Simulation summary

Crystal & Case & Theory & Remark & Defect level (+2/+1) above EV of 4H-SiC [eV] & Defect level (+1/0) above EV of 4H-SiC [eV] \\
\hline
interstitial C near the interface of SiO2 on 4H-SiC(11-20) & 0.7 Å into the amorphous SiO2 from interface 2, bonded to 1 C + 1 O at charge +2, bonded to 1 C + 1 O + 1 Si at charge -2 & TASK & one site in one model; a metastable level in HSE06; the same calculation in HSE06 missed its lab check & 1.33 & 0.12 \\